First-principles data

polar Pca2₁ phase of Hf0.5Zr0.5O2 with 6.25 cat.% Ti, (001) epitaxial film, +2% biaxial strain, alloy modeled by one Hf15Zr15Ti2O64 SQS
functional: r2SCAN+rVV10
effective coordination of Ti atoms: 5.4
mean bond distance of Ti to its bonded neighbours: 1.981 Å
effective coordination of Hf atoms: 6.5
mean bond distance of Hf to its bonded neighbours: 2.134 Å
effective coordination of Zr atoms: 6.6
mean bond distance of Zr to its bonded neighbours: 2.151 Å